Relaxed structures from a DFT study of a C vacancy near the interface of SiO2 on the polar faces of 4H-SiC (model 3)

They can include metastable forms and reference structures, such as a clean host or a free molecule. Learned potentials proposed many of the starting structures, and made any amorphous part.

A periodic cell (C90H8O62Si119, charge +2), relaxed in r2SCAN:
279
Lattice="11.0972 0 0 -0.4268 11.089 0 -0.2774 0.1456 26.3739" pbc="T T T"
C 7.163 3.731 0.649
C 4.139 4.51 0.598
C 3.303 7.503 0.566
C 5.559 9.736 0.594
C 0.053 0.063 0.731
C 5.056 1.534 0.677
C 1.984 2.2 0.746
C 10.117 2.993 0.711
C 1.165 5.226 0.729
C 6.345 6.727 0.718
C 9.314 5.984 0.776
C 0.355 8.181 0.779
C 8.55 9.049 0.784
C 2.427 10.423 0.814
Si 3.736 2.779 1.243
Si 9.857 1.268 1.346
Si 0.744 3.507 1.336
Si 8.865 4.258 1.315
Si 5.861 4.997 1.291
Si 2.881 5.756 1.263
Si 8.05 7.235 1.334
Si 5.05 7.975 1.259
Si 4.199 10.905 1.268
Si 6.712 2.052 1.355
Si -0.087 6.466 1.364
Si 2.051 8.667 1.362
Si 10.265 9.453 1.415
Si 7.215 10.262 1.371
Si 1.656 0.564 1.619
C 9.744 1.283 3.212
C 6.749 2.028 3.204
C 3.743 2.774 3.156
C 0.762 3.508 3.217
C 8.871 4.247 3.199
C 5.882 4.995 3.171
C 2.902 5.746 3.163
C -0.079 6.471 3.24
C 8.037 7.235 3.211
C 5.037 7.968 3.156
C 2.061 8.679 3.243
C 7.19 10.186 3.224
C 4.19 10.902 3.176
C 10.2 9.439 3.277
C 1.634 0.554 3.4
Si 5.448 3.28 3.824
Si 2.477 4.018 3.828
Si 7.597 5.492 3.832
Si 4.603 6.237 3.814
Si 6.743 8.443 3.838
Si 6.313 0.304 3.858
Si 3.365 1.06 3.887
Si 0.345 1.809 3.918
Si 8.459 2.531 3.851
Si 10.583 4.751 3.861
Si 1.629 6.958 3.869
Si 9.747 7.706 3.88
Si 3.762 9.181 3.851
Si 0.791 9.894 3.948
Si 8.903 10.653 3.89
C 6.318 0.304 5.736
C 8.454 2.522 5.732
C 5.46 3.269 5.711
C 2.479 4.011 5.723
C 10.589 4.749 5.746
C 7.596 5.488 5.72
C 4.606 6.232 5.708
C 6.739 8.441 5.726
C 3.759 9.184 5.741
C 3.348 1.055 5.763
C 0.338 1.797 5.783
C 1.629 6.962 5.754
C 9.737 7.706 5.762
C 0.78 9.911 5.812
C 8.886 10.656 5.764
Si 5.883 5 6.348
Si 1.63 0.561 6.412
Si 9.73 1.294 6.393
Si 6.74 2.033 6.356
Si 3.757 2.784 6.372
Si 0.775 3.527 6.391
Si 8.881 4.257 6.362
Si 2.906 5.734 6.373
Si -0.078 6.475 6.392
Si 8.025 7.212 6.369
Si 5.032 7.948 6.369
Si 2.06 8.678 6.412
Si 10.163 9.423 6.42
Si 7.172 10.157 6.378
Si 4.188 10.902 6.388
C 6.735 2.027 8.229
C 3.749 2.781 8.247
C 8.885 4.257 8.236
C 5.877 4.995 8.229
C 8.027 7.212 8.246
C 1.62 0.562 8.297
C 9.731 1.288 8.259
C 0.777 3.522 8.271
C 2.899 5.733 8.259
C -0.075 6.483 8.275
C 5.026 7.942 8.253
C 2.051 8.683 8.295
C 10.16 9.427 8.302
C 7.171 10.148 8.256
C 4.177 10.899 8.262
Si 7.168 3.763 8.839
Si -0.094 0.065 8.938
Si 8.022 0.79 8.869
Si 5.017 1.544 8.877
Si 2.055 2.291 8.924
Si 10.161 3.013 8.881
Si 4.167 4.498 8.891
Si 1.196 5.248 8.916
Si 9.313 5.989 8.885
Si 6.322 6.721 8.872
Si 3.322 7.447 8.925
Si 8.457 8.923 8.926
Si 5.459 9.665 8.89
Si 2.472 10.409 8.923
Si 0.345 8.204 8.951
C 8.012 0.777 10.738
C 7.169 3.762 10.7
C 6.327 6.722 10.748
C -0.104 0.072 10.844
C 5.005 1.542 10.757
C 2.056 2.296 10.828
C 10.158 3.001 10.756
C 4.155 4.497 10.783
C 1.186 5.249 10.813
C 9.326 5.991 10.767
C 3.31 7.441 10.832
C 8.464 8.913 10.836
C 5.453 9.657 10.772
C 2.466 10.413 10.813
C 0.346 8.217 10.867
Si 6.731 2.029 11.291
Si 8.888 4.254 11.314
Si 5.883 4.993 11.316
Si 1.617 0.566 11.445
Si 9.677 1.3 11.433
Si 0.75 3.523 11.417
Si 8.032 7.167 11.443
Si 5.033 7.926 11.399
Si 7.164 10.146 11.396
Si 4.181 10.899 11.398
Si 3.771 2.786 11.474
Si 2.881 5.71 11.48
Si -0.078 6.486 11.468
Si 2.059 8.704 11.498
Si 10.158 9.445 11.521
C 6.724 2.008 13.101
C 8.91 4.264 13.134
C 5.862 4.998 13.133
C 1.615 0.597 13.327
C 0.718 3.527 13.297
C 5.034 7.892 13.274
C 7.147 10.121 13.273
C 4.198 10.893 13.281
C 9.622 1.31 13.359
C 2.87 5.688 13.442
C -0.058 6.495 13.387
C 8.033 7.121 13.371
C 2.086 8.731 13.434
C 3.8 2.79 13.457
C 10.16 9.469 13.483
Si 6.33 0.345 13.779
Si 0.249 1.803 13.847
Si 3.368 1.032 13.927
Si 8.292 2.665 13.867
Si 5.655 3.311 13.899
Si 10.519 4.765 13.885
Si 7.544 5.277 13.888
Si 4.636 6.15 13.871
Si 6.746 8.362 13.855
Si 2.397 3.925 14.048
Si 1.651 7.006 14.039
Si 9.721 7.692 14.024
Si 3.858 9.172 13.969
Si 8.787 10.672 14.005
Si 0.809 10.001 14.069
C 7.172 3.741 15.118
O 6.449 0.566 15.401
O 0.109 1.867 15.463
O 10.208 4.814 15.517
O 4.842 5.945 15.489
H 9.709 7.658 15.507
O 6.703 8.264 15.484
O 3.428 0.839 15.553
O 4.219 9.154 15.607
O 8.465 10.69 15.648
O 2.061 3.649 15.687
O 1.752 7.207 15.682
O 1.003 10.247 15.719
H 7.178 3.742 16.204
Si 1.031 2.651 16.526
Si 5.54 8.751 16.5
Si 7.109 11.094 16.452
Si 2.389 0.166 16.593
Si 10.501 4.86 17.098
Si 4.674 6.063 17.078
Si 1.825 6.759 17.232
O 6.291 9.957 17.296
O 1.718 1.451 17.353
O 7.901 1.187 17.496
O 0.017 3.423 17.526
O 0.54 5.888 17.514
O 3.142 5.882 17.504
O 5.187 7.543 17.521
O 5.456 4.875 17.836
O 2.683 10.506 17.826
O 9.29 5.415 18.033
O 1.783 7.84 18.443
Si 7.53 1.673 18.951
O 6.931 3.151 19.038
Si 5.627 4.096 19.226
Si 2.503 10.488 19.425
Si 9.581 6.177 19.453
O 10.461 7.556 19.477
O 4.375 3.15 19.648
O 6.529 0.639 19.73
Si 0.851 8.173 19.733
O 8.874 1.633 19.867
O 3.773 9.596 19.941
O 1.084 9.792 19.858
O 8.127 6.575 20.024
O 2.997 0.89 20.093
O 10.338 5.042 20.374
O 5.903 5.163 20.41
O 5.843 7.826 20.472
Si 3.746 2.155 20.763
Si 6.72 6.505 20.791
Si 4.714 8.845 21.01
O 1.306 7.6 21.197
Si 6.122 0.501 21.265
Si 9.046 1.671 21.431
O 4.962 1.514 21.676
O 5.528 10.079 21.747
O 2.846 2.992 21.8
O 10.067 0.555 21.93
Si 10.3 4.454 21.868
O 9.335 3.125 21.994
O 3.788 8.036 22.037
O 2.707 5.643 22.102
O 7.48 1.137 22.187
Si 2.416 7.226 22.305
O 7.05 6.405 22.384
O 0.621 4.073 22.51
Si 2.229 4.208 22.662
O 9.589 5.562 22.773
O 8.929 9.484 23.226
Si 8.2 5.993 23.426
Si 9.569 10.952 23.386
Si 7.375 1.046 23.94
O 2.006 7.571 23.875
O -0.112 11.129 24.094
O 2.673 4.169 24.236
O 8.89 0.669 24.282
O 8.608 7.222 24.367
Si 8.139 8.727 24.431
O 5.737 11.184 24.366
O 7.728 4.894 24.481
O 6.533 8.783 24.469
O 7.167 2.449 24.57
O 5.244 4.059 24.612
O 3.988 9.077 24.647
O 4.091 6.379 24.733
Si 3.183 7.709 25.035
Si 3.9 4.806 25.107
Si 5.376 9.744 25.102
Si 6.735 3.864 25.18
Si 0.856 0.431 25.559
O 1.389 1.997 25.7
O 8.665 9.421 25.775
O 1.761 10.567 25.759
H 4.796 1.679 25.954
H 9.885 3.14 25.988
H 0.832 5.37 26.004
H 6.094 6.865 25.996
H 9.079 6.14 26.062
H 0.071 8.34 26.056

A periodic cell (C90H8O62Si119, charge +2), relaxed in r2SCAN:
279
Lattice="11.0972 0 0 -0.4268 11.089 0 -0.2774 0.1456 26.3739" pbc="T T T"
C 4.116 4.505 0.589
C 3.267 7.491 0.574
C 0.054 0.044 0.728
C 5.01 1.522 0.662
C 1.954 2.189 0.732
C 10.107 3.01 0.697
C 7.135 3.779 0.659
C 1.143 5.227 0.722
C 6.309 6.721 0.738
C 5.501 9.663 0.661
C 9.293 5.981 0.769
C 0.329 8.179 0.771
C 8.521 9.021 0.777
C 2.414 10.41 0.82
Si 3.699 2.78 1.233
Si 9.962 1.301 1.34
Si 6.623 2.128 1.323
Si 0.737 3.516 1.332
Si 8.843 4.264 1.319
Si 5.824 5.005 1.304
Si 2.857 5.748 1.258
Si 8.02 7.207 1.339
Si 4.994 7.932 1.298
Si 4.174 10.888 1.286
Si -0.108 6.465 1.358
Si 2.025 8.656 1.367
Si 10.238 9.441 1.409
Si 7.137 10.093 1.4
Si 1.653 0.552 1.617
C 3.718 2.765 3.15
C 9.717 1.272 3.181
C 6.734 2.013 3.165
C 0.742 3.502 3.212
C 8.853 4.244 3.197
C 5.854 4.988 3.18
C 2.878 5.736 3.164
C -0.101 6.464 3.235
C 8.013 7.225 3.213
C 5.004 7.947 3.183
C 2.035 8.671 3.246
C 7.166 10.181 3.226
C 4.164 10.894 3.185
C 10.175 9.428 3.27
C 1.614 0.546 3.397
Si 8.438 2.528 3.834
Si 5.42 3.275 3.82
Si 2.456 4.012 3.831
Si 7.572 5.482 3.838
Si 4.573 6.221 3.835
Si 6.284 0.299 3.853
Si 3.342 1.054 3.892
Si 0.334 1.804 3.915
Si 10.564 4.747 3.862
Si 1.606 6.949 3.872
Si 9.726 7.696 3.882
Si 6.712 8.418 3.853
Si 3.734 9.17 3.864
Si 0.768 9.885 3.949
Si 8.887 10.642 3.881
C 6.299 0.299 5.727
C 8.434 2.514 5.715
C 5.443 3.257 5.704
C 2.46 4.003 5.722
C 10.57 4.743 5.743
C 7.576 5.48 5.721
C 4.584 6.221 5.719
C 6.719 8.434 5.731
C 3.737 9.178 5.747
C 3.327 1.048 5.764
C 0.316 1.79 5.776
C 1.609 6.954 5.755
C 9.718 7.699 5.76
C 0.758 9.904 5.81
C 8.867 10.651 5.753
Si 1.609 0.553 6.415
Si 9.709 1.288 6.389
Si 6.722 2.025 6.355
Si 3.738 2.776 6.375
Si 0.755 3.521 6.392
Si 8.863 4.249 6.361
Si 5.865 4.99 6.353
Si 2.884 5.725 6.382
Si -0.096 6.469 6.396
Si 8.008 7.204 6.374
Si 5.009 7.94 6.378
Si 2.038 8.671 6.418
Si 10.143 9.416 6.421
Si 7.154 10.153 6.378
Si 4.168 10.896 6.391
C 6.72 2.022 8.224
C 3.733 2.776 8.245
C 8.869 4.25 8.231
C 5.861 4.987 8.228
C 8.011 7.206 8.246
C 1.603 0.557 8.294
C 9.714 1.283 8.252
C 0.76 3.516 8.269
C 2.881 5.727 8.262
C -0.092 6.478 8.275
C 5.008 7.936 8.255
C 2.034 8.678 8.295
C 10.142 9.423 8.299
C 7.155 10.143 8.252
C 4.162 10.894 8.26
Si 7.154 3.756 8.841
Si 10.987 0.06 8.94
Si 8.006 0.785 8.87
Si 5.002 1.539 8.879
Si 2.039 2.286 8.927
Si 10.144 3.006 8.882
Si 4.151 4.492 8.896
Si 1.179 5.242 8.921
Si 9.297 5.982 8.888
Si 6.306 6.715 8.875
Si 3.304 7.441 8.931
Si 8.441 8.918 8.93
Si 5.443 9.66 8.893
Si 2.456 10.404 8.926
Si 0.327 8.199 8.955
C 8 0.773 10.735
C 7.158 3.757 10.697
C 6.314 6.717 10.746
C 10.98 0.068 10.841
C 4.992 1.538 10.755
C 2.042 2.292 10.826
C 10.145 2.996 10.753
C 4.143 4.493 10.781
C 1.173 5.245 10.812
C 9.314 5.986 10.766
C 3.296 7.436 10.832
C 8.451 8.909 10.835
C 5.44 9.653 10.77
C 2.452 10.41 10.812
C 0.333 8.214 10.867
Si 6.719 2.025 11.293
Si 8.876 4.25 11.319
Si 5.871 4.988 11.317
Si 1.603 0.563 11.449
Si 9.663 1.296 11.437
Si 0.736 3.519 11.421
Si 8.02 7.162 11.447
Si 5.02 7.922 11.401
Si 7.151 10.141 11.399
Si 4.169 10.895 11.402
Si 3.758 2.783 11.478
Si 2.869 5.706 11.485
Si -0.09 6.482 11.473
Si 2.047 8.701 11.503
Si 10.146 9.441 11.527
C 6.713 2.005 13.1
C 8.902 4.261 13.136
C 5.854 4.994 13.13
C 1.604 0.596 13.327
C 0.706 3.525 13.296
C 5.025 7.889 13.27
C 7.137 10.117 13.269
C 4.188 10.891 13.28
C 9.61 1.306 13.357
C 2.862 5.684 13.438
C -0.066 6.494 13.387
C 8.024 7.118 13.369
C 2.078 8.729 13.432
C 3.789 2.789 13.451
C 10.152 9.468 13.484
Si 6.321 0.341 13.784
Si 3.359 1.032 13.927
Si 0.237 1.802 13.852
Si 8.281 2.661 13.869
Si 5.645 3.308 13.9
Si 10.51 4.766 13.893
Si 7.534 5.273 13.891
Si 4.629 6.147 13.873
Si 6.737 8.359 13.856
Si 1.647 7.003 14.043
Si 9.713 7.69 14.026
Si 3.851 9.169 13.974
Si 8.775 10.668 14.01
Si 2.385 3.922 14.051
Si 0.804 10.001 14.078
C 7.162 3.736 15.117
O 6.445 0.565 15.399
O 3.423 0.852 15.548
O 0.089 1.873 15.463
O 10.203 4.832 15.521
O 4.847 5.944 15.483
H 9.699 7.658 15.508
O 6.697 8.258 15.48
O 4.219 9.151 15.604
O 8.454 10.685 15.643
O 2.046 3.645 15.682
O 1.769 7.201 15.678
O 1.014 10.25 15.721
H 7.168 3.732 16.202
Si 1.012 2.654 16.532
Si 5.54 8.75 16.506
Si 7.105 11.105 16.465
Si 2.399 0.174 16.603
Si 10.504 4.886 17.107
Si 4.698 6.049 17.08
Si 1.855 6.759 17.233
O 1.705 1.453 17.348
O 6.29 9.956 17.292
O 7.908 1.199 17.484
O 0.001 3.437 17.523
O 0.569 5.89 17.509
O 3.164 5.868 17.497
O 5.197 7.536 17.519
O 5.504 4.865 17.806
O 2.727 10.535 17.82
O 9.306 5.487 18.027
O 1.827 7.86 18.42
Si 7.592 1.667 18.972
O 7.023 3.175 19.032
Si 5.713 4.105 19.211
Si 9.618 6.273 19.436
O 10.498 7.652 19.427
Si 2.574 10.534 19.429
O 4.455 3.178 19.642
O 6.536 0.671 19.717
Si 0.899 8.226 19.707
O 8.979 1.619 19.816
O 1.149 9.835 19.842
O 3.826 9.622 19.94
O 8.173 6.679 20.021
O 3.061 0.936 20.079
O 5.968 5.22 20.357
O 10.412 5.176 20.357
O 5.876 7.883 20.526
Si 3.842 2.178 20.766
Si 6.762 6.558 20.779
Si 4.767 8.937 21.053
O 1.344 7.627 21.167
Si 6.267 0.596 21.319
Si 9.016 1.729 21.414
O 5.024 1.552 21.693
O 2.916 3.038 21.775
Si 10.344 4.504 21.816
O 5.562 10.16 21.797
O 9.349 3.231 21.865
O 7.592 1.22 22.041
O 10.118 0.739 22.063
O 2.773 5.693 22.102
O 3.808 8.122 22.068
Si 2.453 7.274 22.281
O 0.672 4.115 22.449
O 7.102 6.399 22.372
Si 2.273 4.244 22.614
O 9.668 5.591 22.792
O 8.712 9.672 23.248
Si 8.265 6.014 23.404
Si 9.495 11.073 23.453
O 2 7.588 23.859
O -0.135 11.006 24.121
O 2.686 4.191 24.212
O 8.66 7.29 24.308
Si 8.054 8.746 24.396
O 7.776 4.933 24.491
O 6.446 8.642 24.517
O 9.04 0.807 24.568
O 5.269 4.121 24.602
O 7.17 2.454 24.708
O 3.94 9.121 24.692
O 5.925 11.128 24.7
O 4.088 6.412 24.757
Si 3.152 7.726 25.027
Si 7.565 0.998 25.144
Si 3.901 4.828 25.082
Si 6.752 3.924 25.176
Si 5.364 9.664 25.177
Si 0.852 0.396 25.536
O 1.363 1.974 25.694
O 8.55 9.439 25.77
O 1.765 10.553 25.771
H 4.722 1.674 25.938
H 9.899 3.166 25.976
H 0.816 5.367 25.997
H 6.044 6.86 26.016
H 0.049 8.336 26.047
H 9.049 6.145 26.054

A periodic cell (C90H8O62Si119, charge +3, net moment 1 μB), relaxed in r2SCAN:
279
Lattice="11.0972 0 0 -0.4268 11.089 0 -0.2774 0.1456 26.3739" pbc="T T T"
C 7.165 3.731 0.648
C 4.141 4.509 0.596
C 3.305 7.502 0.566
C 5.56 9.736 0.592
C 0.054 0.062 0.729
C 5.058 1.533 0.675
C 1.985 2.199 0.742
C 10.118 2.992 0.709
C 1.167 5.226 0.726
C 6.346 6.727 0.717
C 9.316 5.983 0.775
C 0.357 8.18 0.777
C 8.551 9.047 0.781
C 2.428 10.422 0.812
Si 3.738 2.779 1.236
Si 9.856 1.266 1.339
Si 6.714 2.051 1.349
Si 0.745 3.506 1.33
Si 8.866 4.257 1.309
Si 5.863 4.996 1.285
Si 2.883 5.755 1.256
Si 8.051 7.234 1.329
Si 5.052 7.975 1.253
Si 4.2 10.904 1.262
Si -0.085 6.466 1.358
Si 2.053 8.666 1.357
Si 10.266 9.453 1.408
Si 7.216 10.261 1.365
Si 1.657 0.563 1.615
C 9.745 1.282 3.21
C 6.75 2.028 3.202
C 3.745 2.773 3.154
C 0.763 3.508 3.216
C 8.873 4.247 3.198
C 5.884 4.994 3.169
C 2.904 5.745 3.162
C -0.077 6.47 3.238
C 8.038 7.234 3.209
C 5.038 7.968 3.155
C 2.062 8.679 3.242
C 7.191 10.185 3.223
C 4.191 10.902 3.175
C 10.201 9.439 3.275
C 1.635 0.554 3.398
Si 8.46 2.53 3.843
Si 5.449 3.279 3.816
Si 2.478 4.018 3.82
Si 7.598 5.492 3.825
Si 4.605 6.236 3.807
Si 6.744 8.443 3.831
Si 3.763 9.181 3.844
Si 6.314 0.304 3.851
Si 3.367 1.059 3.879
Si 0.346 1.808 3.911
Si 10.584 4.751 3.854
Si 1.63 6.957 3.862
Si 9.748 7.706 3.872
Si 0.792 9.894 3.942
Si 8.903 10.653 3.882
C 6.319 0.303 5.734
C 8.456 2.522 5.73
C 5.462 3.268 5.709
C 2.481 4.01 5.721
C 10.59 4.749 5.745
C 7.597 5.487 5.719
C 4.608 6.23 5.707
C 6.741 8.44 5.725
C 3.76 9.183 5.739
C 3.349 1.054 5.762
C 0.34 1.797 5.782
C 1.63 6.961 5.753
C 9.739 7.705 5.76
C 0.781 9.91 5.811
C 8.887 10.655 5.762
Si 6.741 2.031 6.348
Si 5.885 4.998 6.341
Si 1.632 0.56 6.405
Si 9.732 1.293 6.385
Si 3.759 2.783 6.364
Si 0.777 3.526 6.383
Si 8.883 4.256 6.354
Si 2.908 5.732 6.366
Si -0.075 6.474 6.384
Si 8.027 7.211 6.361
Si 5.034 7.946 6.362
Si 2.062 8.677 6.405
Si 10.164 9.422 6.413
Si 7.174 10.156 6.37
Si 4.189 10.9 6.38
C 6.735 2.027 8.228
C 3.749 2.781 8.246
C 8.886 4.258 8.234
C 5.877 4.995 8.228
C 8.028 7.212 8.246
C 1.621 0.563 8.296
C 9.731 1.288 8.258
C 0.777 3.522 8.271
C 2.9 5.733 8.258
C -0.074 6.484 8.274
C 5.026 7.941 8.252
C 2.052 8.683 8.294
C 10.161 9.428 8.301
C 7.171 10.148 8.255
C 4.178 10.899 8.26
Si 7.171 3.76 8.835
Si -0.091 0.064 8.935
Si 8.024 0.788 8.866
Si 5.019 1.541 8.873
Si 2.058 2.289 8.922
Si 10.163 3.011 8.877
Si 4.169 4.495 8.889
Si 1.199 5.247 8.914
Si 9.317 5.988 8.882
Si 6.325 6.719 8.869
Si 3.324 7.444 8.923
Si 0.348 8.202 8.948
Si 8.46 8.922 8.924
Si 5.46 9.662 8.887
Si 2.474 10.407 8.92
C 8.011 0.777 10.737
C 7.168 3.764 10.698
C 6.326 6.724 10.748
C -0.105 0.074 10.844
C 5.002 1.544 10.756
C 2.055 2.298 10.828
C 10.158 3.001 10.755
C 4.153 4.499 10.783
C 1.185 5.252 10.813
C 9.327 5.994 10.767
C 3.307 7.442 10.832
C 8.464 8.913 10.836
C 5.451 9.657 10.771
C 2.464 10.415 10.812
C 0.346 8.219 10.867
Si 6.726 2.035 11.294
Si 8.882 4.26 11.317
Si 5.878 4.999 11.319
Si 9.67 1.305 11.439
Si 0.746 3.529 11.423
Si 8.027 7.171 11.449
Si 5.027 7.93 11.403
Si 7.158 10.149 11.401
Si 4.176 10.903 11.402
Si 1.613 0.572 11.451
Si 3.767 2.791 11.481
Si 2.877 5.715 11.487
Si -0.081 6.491 11.476
Si 2.056 8.709 11.503
Si 10.154 9.449 11.528
C 6.724 2.008 13.102
C 8.911 4.262 13.135
C 5.864 4.998 13.134
C 1.614 0.599 13.329
C 0.717 3.528 13.298
C 5.034 7.89 13.275
C 7.147 10.118 13.274
C 4.199 10.893 13.282
C 9.62 1.309 13.361
C 2.869 5.688 13.444
C -0.057 6.496 13.392
C 8.035 7.119 13.374
C 2.087 8.733 13.433
C 3.801 2.79 13.459
C 10.16 9.47 13.484
Si 6.327 0.346 13.789
Si 3.365 1.033 13.937
Si 0.246 1.807 13.857
Si 8.284 2.671 13.878
Si 5.652 3.314 13.909
Si 10.515 4.769 13.898
Si 7.54 5.278 13.9
Si 4.634 6.15 13.883
Si 6.742 8.362 13.865
Si 9.72 7.695 14.035
Si 3.857 9.174 13.978
Si 8.782 10.673 14.017
Si 2.393 3.928 14.059
Si 1.652 7.012 14.052
Si 0.808 10.005 14.079
C 7.167 3.746 15.125
O 6.454 0.571 15.404
O 0.103 1.873 15.468
O 10.19 4.809 15.52
O 4.846 5.94 15.493
H 9.706 7.663 15.517
O 6.7 8.259 15.489
O 3.427 0.836 15.557
O 4.223 9.159 15.607
O 2.058 3.648 15.688
O 1.762 7.222 15.685
O 1.001 10.252 15.721
O 8.462 10.689 15.652
H 7.172 3.746 16.21
Si 1.026 2.653 16.537
Si 5.538 8.75 16.511
Si 7.109 11.098 16.466
Si 2.389 0.166 16.606
Si 10.491 4.864 17.106
Si 4.671 6.057 17.088
Si 1.825 6.763 17.238
O 6.289 9.958 17.298
O 1.716 1.453 17.355
O 7.905 1.191 17.5
O 0.013 3.429 17.529
O 0.533 5.897 17.487
O 3.135 5.875 17.495
O 5.178 7.542 17.522
O 5.455 4.871 17.838
O 2.681 10.502 17.83
O 9.283 5.42 18.036
O 1.783 7.835 18.451
Si 7.534 1.677 18.96
O 6.932 3.154 19.034
Si 5.626 4.093 19.233
Si 2.502 10.486 19.434
Si 9.574 6.179 19.463
O 10.46 7.553 19.474
O 4.375 3.145 19.645
O 6.535 0.638 19.731
Si 0.847 8.172 19.741
O 8.879 1.641 19.869
O 3.774 9.594 19.942
O 1.082 9.79 19.858
O 8.12 6.578 20.027
O 2.995 0.891 20.091
O 10.334 5.038 20.372
O 5.901 5.161 20.413
O 5.836 7.822 20.475
Si 3.745 2.153 20.765
Si 6.715 6.504 20.799
Si 4.712 8.845 21.016
O 1.3 7.598 21.202
Si 6.124 0.5 21.266
Si 9.05 1.674 21.435
O 4.962 1.512 21.674
O 5.531 10.077 21.748
O 2.848 2.992 21.8
O 10.068 0.553 21.929
Si 10.301 4.455 21.87
O 9.335 3.127 22.001
O 3.781 8.041 22.043
O 2.709 5.644 22.102
O 7.481 1.139 22.189
Si 2.413 7.225 22.309
O 7.048 6.402 22.39
O 0.623 4.074 22.508
Si 2.23 4.209 22.661
O 9.593 5.57 22.77
O 8.933 9.477 23.224
Si 8.203 5.991 23.427
Si 9.57 10.946 23.382
Si 7.377 1.042 23.94
O 2.003 7.567 23.879
O -0.111 11.124 24.092
O 2.675 4.169 24.236
O 8.89 0.66 24.281
O 8.605 7.216 24.376
Si 8.141 8.724 24.429
O 5.735 11.183 24.363
O 7.741 4.883 24.479
O 6.535 8.781 24.471
O 7.169 2.439 24.585
O 5.25 4.06 24.61
O 3.986 9.078 24.649
O 4.097 6.38 24.734
Si 3.184 7.708 25.032
Si 3.904 4.806 25.1
Si 5.376 9.744 25.096
Si 6.74 3.861 25.176
Si 0.858 0.43 25.553
O 1.391 1.996 25.699
O 8.669 9.418 25.775
O 1.762 10.566 25.76
H 4.799 1.678 25.951
H 9.886 3.141 25.986
H 0.834 5.369 26.001
H 6.096 6.865 25.995
H 9.079 6.14 26.061
H 0.073 8.339 26.053
